Simulation summary

| Crystal | Symmetry | System | Method | Remark | Result |
|---|---|---|---|---|---|
| Si0.5Ge0.5(100)-(2×1) slab with every dimer atom bonded to a single F | - | etch step (*Ge)(*Si)SiF2 + F(g) → (*Ge)SiF3 + *Si• (F• breaking the Si-Si back bond; once the site has reacted with 1 F2), initial bond lengths of one Si at the site: Si–F 1.59 and 1.59 Å, Si–Si 2.34 Å, Si–Ge 2.38 Å, 1.22 nm² surface cell | HSE06-D3(BJ)//r²SCAN+rVV10 with a ωB97M-V cluster correction | not checked against measurements; one random arrangement of the alloy; the path was followed in a higher electronic state | product energy with respect to the separated reactants -3.92 eV |
| gas-phase addition reaction of MoO2I2 with N2H4 giving MoO(NH2NH)(OH)I2 | - | - | transition-state theory with Eckart tunneling on ωB97M-V//ωB97X-D3(BJ) | not checked against measurements; may be far slower at low pressure | log10 of the per-collision reaction probability at 100 °C in the high-pressure limit -13.4; log10 of the per-collision reaction probability at 200 °C in the high-pressure limit -12.0; log10 of the per-collision reaction probability at 300 °C in the high-pressure limit -11.0; log10 of the per-collision reaction probability at 400 °C in the high-pressure limit -10.2 |
| amorphous oxide of In and Ga in the atomic ratio 3:1 | - | O atom (bonded to 3 In and 1 Ga at 2.10 to 2.27 Å), quenched, defect-free, sample ID 1 | DFT-r2SCAN | such values missed their lab check; a learned potential made the glass | electric quadrupole coupling constant C_Q of the O-17 nucleus 2.06 MHz; EFG asymmetry parameter η 0.85 |
| amorphous indium gallium zinc oxide with an atomic ratio of In:Ga:Zn = 2:1:1 | - | Zn atom (bonded to 4 O; to 5 O without the defect; 2.61 Å from the defect) at an O vacancy holding one H (charge +1; as H on metal; the missing O was bonded to 1 In, 1 Ga and 1 Zn; nearest metals Ga at 1.8 Å, In at 2.3 Å, Zn at 2.6 Å, Ga at 3.3 Å and Zn at 3.5 Å) | HSE06 on r²SCAN geometries | such values missed their lab check; a learned potential made the glass | nuclear quadrupole coupling constant C_Q of ⁶⁷Zn 31.1 MHz |
| Al3Zr | I4/mmm | interstitial H, D023 structure | DFT-r2SCAN | not checked against measurements | E_f − E_f,min for H sites, Al-rich limit bounded by zero native defect formation energy 0.10 eV; E_f − E_f,min for H sites, Zr-rich limit bounded by zero native defect formation energy 0.00 eV; formation energy relative to the most stable H site, at the midpoint of the chemical potential range 0.00 eV |
| wurtzite GaN | P6_3mc | (F_N + F_N) complex, lowest-energy configuration for each charge state | DFT-HSE06 | not checked against measurements | thermodynamic transition level ε(+2/0) relative to the valence band maximum at a hydrostatic volumetric strain of -1.5% 2.565 eV; thermodynamic transition level ε(+2/0) relative to the valence band maximum at a hydrostatic volumetric strain of +1.5% 2.604 eV; Fermi level above EV at which the stable charge state changes between +2 and 0, with -2% biaxial strain in the (001) plane 2.508 eV; Fermi level above EV at which the stable charge state changes between +2 and 0, with +2% biaxial strain in the (001) plane 2.536 eV; (+2/0) charge transition level above the VBM at -1% strain under uniaxial stress along [100], most favorable defect orientation 2.525 eV; (+2/0) charge transition level above the VBM at +1% strain under uniaxial stress along [100], most favorable defect orientation 2.577 eV |
| clean (100) surface of TiN | - | surface Ti atom (bonded to 5 N, and to Cl of the adsorbate; level with the adsorbate-free surface's top heavy atom; one of 2 alike) beside the adsorbed product of the step MoO2Cl2 → MoO2Cl* + Cl*, adsorbed at a surface density of 0.86 × 10¹⁴ per cm² | r²SCAN on r²SCAN+rVV10 geometries | the product may have lower forms | ground-state QTAIM charge of Ti 1.85 e; Bader charge on Ti in the core-hole state, including the charge of the hole 1.47 e; full span of initial-state Ti 2p3/2 XPS shifts within the set of like atoms (highest − lowest) 0.24 eV |
| gas-phase ion-pair formation e⁻ + Se(NEtMe)(OH) → Se(OH)⁻ + NEtMe⁺ (rearranged) + e⁻ | - | - | r²SCAN-D4//ωB97X-D3(BJ) | not checked against measurements | thermochemical threshold at 0 K 5.74 eV |
| PtF⁺ + O + 2e⁻ channel in electron ionization of gaseous PtOF | - | - | B2GP-PLYP-D3(BJ)//ωB97X-D3(BJ) | not checked against measurements; a ground state's spin is unsure | thermochemical threshold at 0 K 14.28 eV |
| rutile F2Mg | P4_2/mnm | Sb_Mg center | DD-RSH-CAM | the host's gap may be too wide | (+3/+1) level relative to the valence band maximum 5.76 eV; (+3/+1) level's depth below the conduction band minimum 8.44 eV; (+1/0) level relative to the valence band maximum 9.81 eV; (+1/0) level's depth below the conduction band minimum 4.39 eV; (0/-1) level relative to the valence band maximum 10.97 eV; (0/-1) level's depth below the conduction band minimum 3.24 eV |
| neutral Se atom interacting with a neutral Tl atom in vacuum | - | lowest electronic state found, interaction energy divided by the bare nuclear Coulomb repulsion | scalar-relativistic r²SCAN | not checked against measurements | screening function at an interatomic distance of 0.35 Å 0.0834; screening function at an interatomic distance of 0.4 Å 0.0658; screening function at an interatomic distance of 0.45 Å 0.0523; screening function at an interatomic distance of 0.5 Å 0.0414; screening function at an interatomic distance of 0.6 Å 0.0265; screening function at an interatomic distance of 0.7 Å 0.0179 |
| amorphous Al2O3 with 7.2 OH per nm² | - | reaction O-H* + MoOCl4 → O-MoOCl3* + HCl at a full inhibitor layer of ethanol (bound by EtOH + OH* → C2H5O* + H2O; 5.4 per nm²), 1.11 nm² cell | HSE06-D3(BJ)//r²SCAN+rVV10 | not checked against measurements; one patch of a glass that a learned potential made; the separated products may be too high; the slab has a lower form | ΔE_rxn (separated reactants → separated products) -0.55 eV |
| Cl substitutional at the Se site of freestanding single-layer 2H-MoSe2 | - | - | r²SCAN+rVV10 | not checked against measurements | formation energy for charge state q = 0, with μ_Se from solid Se and the other species referenced to Cl2 gas 0.68 eV |
| oxygen vacancy containing a single hydrogen atom, low-density amorphous InGaZnO4, 5.53 g/cc | - | no. of sampled sites that can trap electrons: 22, Fermi level position: CBM | HSE06 (relaxed in HSE06) | a learned potential made the glass; not checked against measurements | percentage of sites favoring the +1 charge state energetically 95 %; percentage of sites favoring the -1 charge state energetically 5 % |
| α-As2Te3 | C2/m | Sn on As's site, on the 4i site with 6 Te neighbours at a mean 2.87 Å | DD-RSH-CAM | - | nearest-neighbour Sn–Te distance, charge state +1 2.87 Å; off-center distance of the Sn dopant, charge state +1 0.13 Å; nearest-neighbour Sn–Te distance, charge state 0 2.93 Å; off-center distance of the Sn dopant, charge state 0 0.01 Å; nearest-neighbour Sn–Te distance, charge state -1 2.98 Å; off-center distance of the Sn dopant, charge state -1 0.10 Å |
| vacancy of S beside a vacancy of S across the layer in free-standing monolayer 2H-WS2 | - | - | rev-vdW-DF2 | such values missed their lab check | (0/-1) level relative to the valence band maximum 1.66 eV; (0/-1) level's depth below the conduction band minimum 0.20 eV; (0/-1) charge transition level relative to the vacuum level -4.27 eV |
| gas-phase dissociative electron attachment e⁻ + Mo(NtBu)2(OH)2 → Mo(NtBu)(OH)2 + NtBu⁻ | - | - | ωB97M-V//ωB97X-D3(BJ) | not checked against measurements; far from the other functionals; a ground state's spin is unsure | thermochemical threshold at 0 K 4.09 eV |
| a-In-Zn-O (In:Zn = 5:1) containing an H_i defect | - | averaged over samples, EF at the CBM, relative to ½H2 | HSE06 (relaxed in HSE06) | a learned potential made the glass; the activation energy is too high, to judge by measurements | formation energy of the most stable site plus percolation barrier for migration, charge +1 -0.30 eV |
| amorphous oxide of Ga and Zn in the atomic ratio 2:1 | - | Ga atom (neighbours O at 1.87, 1.93, 1.98 and 2.02 Å; H at 1.79 Å; nearest metal Ga at 2.83 Å; 1.74 Å from the defect) at an O vacancy holding one H (charge 0; as H on metal; the missing O was bonded to 3 Ga; nearest metals Ga at 1.7 Å, Ga at 1.7 Å, Ga at 2.0 Å, Ga at 3.3 Å and Zn at 3.4 Å) | DFT-r2SCAN | not checked against measurements; a learned potential made the glass; this method's Ga and In couplings were 30 to 70% too small in two measured radicals; the isotropic part lacks core polarization; this form is never the stable one in HSE06 | isotropic component of the ⁶⁹Ga hyperfine coupling tensor 100 MHz; smallest-magnitude principal component of the ⁶⁹Ga HFC tensor 85.0 MHz; gallium-69 principal hyperfine parameter A of intermediate magnitude 87.0 MHz; largest-magnitude ⁶⁹Ga A-tensor principal component 128 MHz |
| cyclo[CCHCHCHCHCH] adsorbed on Ni(111) | - | - | RPBE//rev-vdW-DF2 | the same calculation in rev-vdW-DF2 missed its lab check | formation energy w.r.t. CH4(g) + H2(g) 8.20 eV |
| step from cyclo[CCH2CH2CHCHCH2CH2CH]* and O* (initial state) to cyclo[CCH2CH2CHCHCHCH2CH]* and OH* (final state) on the Rh(211) facet | - | - | RPBE//rev-vdW-DF2 | a lower path, on which other bonds change too, may exist | E_act vs. separately adsorbed reactants 1.81 eV |
| substitutional N at the O site in a-InGaZnO with In:Ga:Zn = 3:1:2 | - | O site, first coordination shell in the undefected structure: 2 Zn (1.93, 1.94 Å) + 1 In (2.05 Å) | HSE06 (relaxed in HSE06) | a learned potential made the glass; not checked against measurements, and a related check on crystals missed; the RPA puts such levels lower in energy; one site in one model | (+1/-1) level's depth below the conduction band minimum 0.60 eV |
| Ag substituting for Al at the Σ3 (112)[1-10] symmetric tilt grain boundary in CsCl-type NiAl | - | one solute atom per 0.80 nm² | DFT-PBEsol | not checked against measurements | E_seg,min (from a substitutional site in bulk NiAl, negative if bound) -0.38 eV |
| gas-phase reaction IrCp(C2H4)2 → IrCp(C2H4) + C2H4 | - | - | a collision-limit estimate on PBE0-D3(BJ) | not checked against measurements | log10 of the upper limit to the high-pressure-limit rate constant (s⁻¹) at 200 °C -4.3; log10 of the upper limit to the high-pressure-limit rate constant (s⁻¹) at 300 °C -0.3; log10 of the upper limit to the high-pressure-limit rate constant (s⁻¹) at 400 °C 2.5 |
| the gas-phase dissociative ionization e⁻ + SnMe3F → SnMe2F⁺ + CH3 + 2 e⁻ | - | - | r²SCAN-D4//ωB97X-D3(BJ) | not checked against measurements | thermochemical threshold at 0 K 9.81 eV |
| Ta(NMe2)5 adsorbed on dried amorphous SiO2, with strained, exposed Si and 1.4 free OH per nm² | - | adsorbed as the whole molecule, 0.69 per square nanometre | HSE06-D3//r²SCAN+rVV10 | the same calculation in r2SCAN+rVV10 missed its lab check; one small patch, and a learned potential made the glass; the surface is metastable, as it has a lower form; at best metastable, as a reacted form is lower in r2SCAN+rVV10 | adsorption energy E_ads (negative = exothermic) -1.72 eV |
| non-crystalline TiSi2O6 | - | reaction Ti-O + H2O → Ti-OH + H-O of one molecule with one Ti-O bond, scission of one typical 1.79 Å bond, first shell of attacked Ti: 4 O, of departing O: 1 Si + 1 Ti, O-centered angle involving this bond 165° | transition-state theory on r²SCAN+rVV10 | not checked against measurements; a learned potential made the glass; other bonds change too; the search is unsure in glasses with a metal; the attacked bond doesn't fully break; counted from a lower form of the glass; no tunnelling or back reaction | log10 of the reaction rate per bond in s⁻¹ at 400 °C, in equilibrium with the gas at 1 bar 1.5; log10 of the reaction rate per bond in s⁻¹ at 900 °C, in equilibrium with the gas at 1 bar 3.0 |
| monoclinic O2Zr | P2_1/c | Te_O center, O site, CN = 3 (Zr), d_avg = 2.09 Å, M = 0 μB (q = 0), 1 μB (q = -1) | HISS | from an extrapolated curve; such values missed their lab check | reorganisation energy λ for q = -1, starting at the q = 0 equilibrium geometry 0.78 eV; Huang–Rhys factor in charge state -1, starting from the geometry of charge state 0 17 |
| the gas-phase reaction Ba(NEt2)2 → BaH(NEt2) + EtN=CHMe | - | - | ωB97M-V//PBE0-D3(BJ) | not checked against measurements; the saddle lies below the separated products | one-step enthalpy of the transition state relative to the reactants at 298 K 81.8 kJ/mol; activation Gibbs energy ΔG‡ at 298 K and 1 bar for a single step 84 kJ/mol; activation Gibbs energy ΔG‡ at 500 K and 1 bar for a single step 85 kJ/mol; activation Gibbs energy ΔG‡ at 700 K and 1 bar for a single step 86 kJ/mol |
| β-Ga2O3 | C2/m | C on O's site next to interstitial Ga, charge +1, on the Ga site with 4 O at 1.84 to 1.87 Å and the O site with 3 Ga at 1.84 to 1.94 Å | DFT-r2SCAN | such values missed their lab check | O 1s BE(defective) − BE(pristine), initial state only, 2-atom mean for the lower-valued of 2 kinds of site at 2.4 Å from the defect centre 0.11 eV; initial-state O 1s core-level binding energy shift relative to the pristine crystal for an atom 2.4 Å from the defect center (higher value of 2 inequivalent site types at that distance) 0.32 eV; O 1s core-electron binding energy shift ΔCEBE referenced to defect-free bulk (initial-state model, mean of 2 atoms at a distance of 3.1 Å from the defect centre) 0.98 eV; initial-state O 1s core-level binding energy shift relative to the pristine crystal for an atom 3.2 Å from the defect center 1.03 eV; initial-state O 1s core-level binding energy shift relative to the pristine crystal for an atom 3.3 Å from the defect center 0.11 eV; initial-state O 1s core-level binding energy shift relative to the pristine crystal for an atom 3.8 Å from the defect center -0.22 eV |
| Mo3Al2C | P4132 | r2SCAN structure | LAK + Boltzmann transport with a constant mean free path | the same calculation in r2SCAN missed its lab check | apparent Hall density at T = 295 K based on the magnitude of the average RH 0.638 ×10²² cm⁻³; Hall mobility at 295 K divided by the mean free path in nm 4.07 cm²/(V s) |
| 3C-SiC | F-43m | C on Si's site, 3C polytype, charge 0, Td symmetry | DFT-r2SCAN | - | average distance between the defect C atom and 4 neighboring C atoms 1.682 Å; total spin moment m_spin 0 μB |